Within DFT-r2SCAN, Mn substituting for Si at the coincidence interface of tetragonal MoSi2(110) with O-terminated α-quartz SiO2(0001) (substituting for Si 0.2 Å from the interface plane, towards the SiO2, one solute atom per 1.59 nm², matched at 9:7 surface cells, rotated by 19°, SiO2 strained by 4.4% and 4%) (remark: not checked against measurements; an idealized interface, with no sites tried inside the SiO2; the partner has distorted) is found to have a solute segregation energy, referenced to a substitutional site in bulk MoSi2 (negative values favour segregation) of -0.93 eV.
Within r²SCAN on r²SCAN+rVV10 geometries, the adsorbed product of the step O-H* + ZrCl4 → O-ZrCl3* + HCl on (0001) face of hexagonal-phase La2O3 after hydroxylation, with OH at an areal density of 10.0 nm⁻² (areal coverage of 0.83 per square nanometer) (remark: one of several forms of this termination; the surface is metastable, as it has a lower form; the product may have lower forms) is found to have a ΔE_vac (adsorbate-covered minus adsorbate-free surface) of 1.76 eV.
Within HSE06 on r²SCAN+rVV10 geometries, γ-InSe (R3m) with P on 6.25% of the Se sites (1.1×10²¹ cm⁻³) (bulk layered crystal, periodic array of neutral dopants, site beside 3 In (in its layer's lower half, along z), at the undoped r2SCAN+rVV10 lattice, site symmetry 3m, no spin-orbit coupling) (remark: not checked against measurements; another form is close in energy, and other methods may prefer it) is found to have a mean energy of the P p level in the valence band above the valence band edge of -1.23 eV, a bottom of the P p level in the valence band (above the valence band edge) of -1.30 eV, an upper edge of the P p states within the valence band, referred to the VBM of -1.04 eV, a filling of the P p level in the valence band of 100 % and a share on P of the P p level in the valence band of 31 %.
interstitial O near the interface of Al2SiO5 on GaN(0001) (0.4 Å into the amorphous Al2SiO5 from interface 2, the N face, (000-1), of GaN against Al2SiO5, bonded to 1 H + 1 N at charge 0, bonded to 2 Al at charge -2) was studied in TASK (remark: one site in one model; includes a wider rearrangement of the stack; the defect moves or rebonds away from this site; the same calculation in HSE06 missed its lab check), where its thermodynamic charge-state transition energy (0/-2) from the valence band top of GaN equals 0.06 eV.